Simulation summary

| crystal | theory | dTS(C-O), breaking bond [Å] | TS imaginary mode frequency with a frozen slab (absolute value) [cm^-1] | total net Bader charge of the adsorbed species in the TS geometry [e] | zero-point energy contribution to the forward activation barrier [eV] |
|---|---|---|---|---|---|
| decomposition of surface-bound CCHCHCCHC(C)O to surface-bound CCHCHCCHCC and oxygen adatom on Rh(211) | rev-vdW-DF2 | 1.93 | 435 | -1.61 | -0.11 |